Formula & Case & Method & Remark & Binding energy of the Cu 2p3/2 photoemission line (zero at the Fermi level, calibrated using one measured line) [eV] & ΔE_B(Cu 2p3/2) relative to the substrate line [eV] \\
\hline
bare Cu(100) & surface Cu atom (bonded to 8 Cu, and to C and In of the adsorbate; 0.2 Å above the adsorbate-free surface's top heavy atom; one of 2 alike) beside reacted InMe3 (split into CH3In (on Cu) and 2 × CH3 (on Cu)), coverage 0.99 per nm² & RPBE ΔSCF on r²SCAN+rVV10 geometries & its lab check passed, but had no case like this; other products may be lower & 932.77 & -0.04 \\